DFT results

- pristine (111) facet of Ni, ordered monolayer of the thiol C11H24S (R-SH → RS* + ½ H2, R = undecyl), coverage 5.5 molecules nm⁻², 2 per surface cell: BEEF-vdW on rev-vdW-DF2 geometries (remark: not checked against measurements; uncertain by about 0.2 μB) change in the ferromagnetic slab's spin moment on coating -0.3 μB per molecule